DFT results

formula & space group & system & functional & remark & result \\
\hline
Cu & Fm-3m, #225 & [11-2]-oriented open step edge on the (111) face, no reconstruction, monolayer-high, from the (354) vicinal surface with 10.1 Å wide terraces & LDA on rescaled PBEsol geometries & the same calculation in r2SCAN+rVV10 missed its lab check & step formation energy per period 654 meV; step formation energy per length 151.4 meV/Å \\
wurtzite BeO & - & Mo_{Be}, Δμi = 0 for all elements, relative to the elemental phases & HSE & not converged with the cell's size; a hybrid suits this metal reservoir poorly; not checked against measurements & formation energy with Fermi level at valence band top (charge -4) 41.56 eV \\
gas-phase reaction RhCl(CO)2 → RhCl(CO) + CO & - & - & a collision-limit estimate on r2SCAN-D4//PBE0-D3(BJ) & not checked against measurements; spin-orbit coupling is treated only roughly & log10 of an upper bound on the high-pressure rate constant in s⁻¹ (200 °C) -7.3; log10 of an upper bound on the high-pressure rate constant in s⁻¹ (300 °C) -3.0; log10 of an upper bound on the high-pressure rate constant in s⁻¹ (400 °C) 0.0 \\
the gas-phase dissociation MoBr2(CO)4⁻ → MoBr(CO)4 + Br⁻ & - & - & ωB97M-V//ωB97X-D3(BJ) & not checked against measurements & dissociation energy at 0 K 2.44 eV \\
clean Ir(111) & - & Si atom (in C6H18N3Si; bonded to 3 N, and to Ir of the surface) of reacted SiH(NMe2)3 (split into C6H18N3Si (on Ir) and H (on Ir)), coverage 0.98 × 10¹⁴ cm⁻² & r2SCAN on r2SCAN+rVV10 geometries & other products may be lower & Bader charge of Si (ground state) 2.65 e; Bader charge of Si (with the core hole, counting its charge) 1.98 e; adsorbate's gain of Bader electrons with the core hole (which overstates the charge transfer) 1.28 \\
periclase (MgO) & - & N_{O}, defect charge of -1 & HSE & - & on-site force constant of N (in any direction) 19.8 eV/Å² \\
an interstitial O2 molecule in amorphous In-Ga-Zn oxide (In:Ga:Zn = 4:1:1) & - & - & DD-PBE0 & a learned potential made the glass; not checked against measurements, and a related check on crystals missed & standard deviation over sites beside voids of the transition level (0/-2) 0.19 eV; standard deviation over sites beside voids of the transition level (0/-1) 0.19 eV; standard deviation over sites beside voids of the transition level (-1/-2) 0.36 eV \\
the reaction MoONCl3* → MoOCl3* + N* on Mo/N-terminated β-Mo2N(001) & - & - & RPBE//rev-vdW-DF2 & the saddle has no imaginary mode on a rigid slab; the program warned about an electronic state & activation barrier from the adsorbed reactant 1.48 eV \\
zinc blende Ge0.5Si0.5 & - & Mn_{Ge}, ordered structure, neutral charge state, 3 unpaired electrons & HSE06 (partly with r2SCAN force constants) + T-matrix & not checked against measurements; leaves out scattering by the defect's spin or reorientation; rough, as its electronic state depends on the k-points; the real, disordered material conducts heat much less well & resonant phonon-scattering frequency 1.7 THz \\
isolated neutral Fe–Ba atom pair & - & most stable electronic state found, E = 0 for the dissociated atoms & scalar-relativistic ωB97M-V & not checked against measurements & interaction energy (2.2 Å apart) 0.866 eV \\
perovskite SrTiO3 with 4 Ca for Sr in 8 formula units & - & one quasi-random cell, (001) film clamped to the lattice of SrVO3, space group Pm, pseudocubic axes a ≤ b & PBEsol on r2SCAN+rVV10 geometries & this method missed its lab check; for one orientation of the dopants & optical permittivity along a 6.18; optical permittivity along b 6.23; optical permittivity along c 5.75 \\
(2×2)-O/Ru(0001) (0.25 ML, hcp hollow) & - & surface Ru atom (bonded to O and 9 Ru, and to Cl of the adsorbate; 1.1 Å below the adsorbate-free surface's top heavy atom; one of 2 alike) beside reacted MoCl5 (split into Cl4Mo (on Ru) and Cl (on Ru)), coverage 0.99 × 10¹⁴ cm⁻² & r2SCAN+rVV10 & other products may be lower & bond length Ru-O 2.00 Å; shortest bond length Ru-Ru 2.58 Å; longest bond length Ru-Ru 2.86 Å; bond length Ru-Cl (to the adsorbate) 2.51 Å \\
an extra Mo atom in amorphous SiOₓ with x = 1.5 & - & charge 0, mean over cells & r²SCAN & the glass is a bond-switching model; an electronic state is unsure & net spin moment (at the transition state of migration) 1 μB; distance from Mo to its nearest atom (at the transition state of migration) 1.93 Å; strain energy of the glass (at the transition state of migration) 5.76 eV \\
HfO2 (101) surface (polar orthorhombic phase, space group Pca2_1, No. 29) & - & polar axis c, with water at a chemical potential of -1.5 eV from a free molecule's energy at 0 K, lowest termination found, mean of both sides, with H⁺ taken off on the polarization's positive face and H⁺ added on its negative one & r2SCAN+rVV10 & this method missed its lab check & surface energy 1.69 J/m² \\
Os & P63/mmc, #194 & slip by 1/3[-1-123] on the (11-22) plane & PBEsol on r2SCAN geometries & not checked against measurements & unstable stacking fault energy (also relaxed sideways) 3038 mJ/m² \\
reaction CH2C(O)CHC(CH2)O* + O* → CH2C(O)CHC(CH)O* + OH* on the Rh(111) surface & - & - & RPBE//rev-vdW-DF2 & - & activation barrier from the separately adsorbed reactants 1.76 eV \\